Computed values

Ta (Im-3m), Ga migration by the vacancy mechanism, on Ta's site, paired with a vacancy of Ta; RPBE on r²SCAN geometries (remark: the same calculation in r2SCAN missed its lab check on differences between solutes); activation energy of diffusion with equilibrium vacancies 3.40 eV; activation energy of diffusion at a fixed vacancy concentration 0.45 eV
C (Fd3̄m), substitutional Y, spin-polarized, total moment 1 μB at charge state +2 and 0 μB at charge state +1; r2SCAN (remark: may be a broken-symmetry spin state; the spin is unsure; one charge would lose its carrier to a band; such values missed their lab check); relaxation energy (charge +2, from the geometry of charge +1) 0.20 eV; Huang Rhys factor (charge +2, from the geometry of charge +1) 9.5; effective phonon energy (charge +2, along the +2/+1 configuration coordinate) 21 meV; relaxation energy (charge +1, from the geometry of charge +2) 0.22 eV; Huang Rhys factor (charge +1, from the geometry of charge +2) 9.3; effective phonon energy (charge +1, along the +2/+1 configuration coordinate) 24 meV
zincblende Si₀.₅Ge₀.₅, substitutional Pt impurity at the Si site, an ordered alloy, charge +1, spin 1/2, about C3v symmetry, nucleus: Ge with 3 Si at 2.39 to 2.40 Å and 1 Pt at 2.42 Å, 2.42 Å from the atom with the most spin; DD-PBE0 on HSE06 geometries (remark: sensitive to the k-mesh; the isotropic part lacks core polarization); isotropic ⁷³Ge hyperfine coupling a -31.1 MHz; axial ⁷³Ge hyperfine coupling b (A∥ = a + 2b) -10.1 MHz
hexacoordinate site on the (100) face of ScF₃, reaction Sc* + 3 F* + NH3(g) → Sc vacancy + ScF3(NH3)(g) at a top Sc atom (originally bonded to 6 F), 1.62 nm² supercell; RPBE//r²SCAN+rVV10 (remark: not checked against measurements; includes a rearrangement of the surface; the vacancy's form may be peculiar to r2SCAN+rVV10); overall reaction energy per atom removed 2.98 eV
α-cristobalite SiO₂(101) surface with 4.9 single silanol groups per nm², band of the N-H stretch of NH bonded to C and Hf (one mode per cell) at the reacting site after the step O-HfCl3* + MeNH2 → O-HfCl2(NHMe)* + HCl (earlier: HfCl4 binds at O-H and loses Cl as HCl), 1.6 nm² surface cell; rev-vdW-DF2 (remark: not checked against measurements; the product may have lower forms); infrared intensity (per cell, field normal to the surface) 4.1 km/mol
SiC (F4̄3m), As_Si at the Si core of the Lomer edge dislocation, Burgers vector 1/2⟨110⟩, line along ⟨110⟩, glide plane (001), core structure: 5/7 ring, one defect per 12.3 Å of line; r2SCAN (remark: the crystal between the cell's cores is strongly sheared); distance from As to its nearest atom (at the core, charge +1) 1.87 Å; Löwdin charge of As (at the core, charge +1) 0.86 e; distance of its best site from the core's centre (charge +1) 2.4 Å; excess Voronoi volume of its best site in the clean core (charge +1) 13.5 %
a shorted capacitor of polar (Pca21) Hf0.5Zr0.5O2 (001) between W-ended WN(0001) electrodes, 8 cation planes thick, ordered alloy, NiAs-type WN strained to fit the film, abrupt single-domain model, polarization counted from cubic fluorite; spin-polarized r²SCAN+rVV10 on geometries relaxed without spin (remark: the same calculation in r2SCAN+rVV10 missed its lab check; the electrode is strained by up to 7.2%; sensitive to spin; includes any change in the interface's bonding); change in the electron barrier on polarization switching (pointing away from the electrode minus toward it) -0.11 eV
TiN(100) with O on N sites, 8.4 per nm², starting from the bare surface, recoil ejection of TiO from the surface, outward normal kick, whole TiO moiety with shared ligands, anchored by 2 Ti-N, 2 Ti-O and 4 O-Ti bonds, Ti 0.36 Å below the highest atom, 0.71 nm² cell, 0 K; RPBE on r²SCAN geometries (remark: not checked against measurements); frozen-atom removal energy (to take neutral TiO far away with every atom frozen) 9.19 eV
the reaction SiH3CH3* → SiH2CH3* + H* on Si-terminated PtSi(011) (axes b < a < c) precovered with 15.8 Si per nm², 1.58 nm² cell; RPBE//rev-vdW-DF2 (remark: not checked against measurements; the surface itself rearranges; the layer rearranges into a lower form than its reference; an adsorbed state may be short-lived; the search may have missed a lower arrangement of the layer); reaction energy (each species adsorbed separately) -1.07 eV
bare Mo(110), C atom (bonded to H, 2 C and Ru; one of 4 alike) of intact adsorbed tricarbonyl(1,3-cyclohexadiene)ruthenium, coverage 0.89 per nm²; RPBE ΔSCF on r²SCAN+rVV10 geometries (remark: not checked against measurements; a charge-transfer final state, so the main line may lie higher); core-level C 1s binding-energy shift (relative to C bonded to H, 2 C and Ru in gaseous Ru(chd)(CO)3, a mean over 4 such atoms, after adding the adsorbate-free surface's work function) -1.91 eV
SrTiO₃ (perovskite, 8 f.u. cell, 4 Bi in place of Sr, 4 Sc in place of Ti), one SQS realization, cell and ions fully relaxed at 0 GPa, Cc, axes apc ≤ bpc ≤ cpc; PBEsol (remark: not checked against measurements; the cell is polar, so this may be a frozen ferroelectric's response; omits the quantum motion that keeps real SrTiO3 non-polar; includes local shifts around the defects); ionic polarization from formal charges 46.9 μC/cm²
reaction Co(cyclo[C(CHCH3)CHCHCHCH])* → Co* + cyclo[C(CHCH3)CHCHCHCH]* on Co/Si-terminated CoSi2(110); harmonic transition-state theory on rev-vdW-DF2 (remark: this method missed its lab check on barriers); log10 of the backward rate constant in s⁻¹ (300 °C, per site at unit coverages) 5.0
otherwise clean InP(111)A-2×2, reaction AsH2C(CH3)3(g) + Cl* → AsHC(CH3)3* + HCl(g) (exchange with a surface group; the molecule's H atom bonds to the surface group's Cl atom, and the rest of the molecule stays on the surface) at a surface In atom, a neighbouring P bears H, 1.80 nm² cell; transition-state theory on HSE06-D3(BJ)//r²SCAN+rVV10 (remark: not checked against measurements; the products lie above the transition state); log10 of the rate constant of crossing the barrier in s⁻¹ (from the adsorbed state, 400 °C) 2.8; log10 of the rate constant of crossing the barrier in s⁻¹ (from the adsorbed state, 550 °C) 4.6; log10 of the rate constant of crossing the barrier in s⁻¹ (from the adsorbed state, 700 °C) 5.9
(0001) surface of α-Al₂O₃, hydroxylated with 15.3 bridging OH per nm², reaction O-H* + ZrBr4 → O-ZrBr3* + HBr (first ligand exchange), cell area 1.37 nm²; rev-vdW-DF2//r²SCAN+rVV10 (remark: not checked against measurements); adsorption energy before reaction (negative if bound) -2.56 eV; reaction energy (from the separated reactants to the separated products) -1.22 eV; reaction energy (from the separated reactants to the separated products, at the best site found) -1.70 eV
NbB₂ (P6/mmm), substitutional Mn impurity at the Nb site; r2SCAN; Bader charge of Mn 1.05 e; magnetic moment of Mn 3.54 μB; relaxation volume -1.7 Å³; shortest Mn-B distance 2.42 Å; shortest Mn-Nb distance 3.10 Å
alpha-GaN, F–H defect pair (Fᵢ–Hᵢ), net magnetization 1 μB (q = +1), 0 μB (q = 0), metastable geometry for q = 0; r2SCAN (remark: the same atoms are lower as another defect; one charge would lose its carrier to a band; from an extrapolated curve; such barriers missed their lab check, and real ones can be far lower); Marcus capture barrier (electron capture at charge +1) 0.11 eV; classical capture barrier from the configuration-coordinate curves (hole capture at charge 0) 0.80 eV; Marcus capture barrier (hole capture at charge 0) 0.51 eV